First-principles data

Calculations on Hf2SSe5Ta (No. 8) with r2SCAN+D3(BJ) yield a formation energy per atom of -1.4 eV per atom. Calculations on Sc6PtSeS (P-6) with GGA-PBEsol yield a formation energy per atom of -1.1 eV per atom. With PET-MAD-S 1.6 (machine-learned potential), we obtain for Ag2Mg3Rh (No. 123) a formation energy per atom of -0.3 eV per atom. With HSE, we obtain for Rh3NiB2 (C2/m) (remark: doubtful: it includes the strain energy of another functional's geometry) a formation energy per atom of -0.4 eV per atom.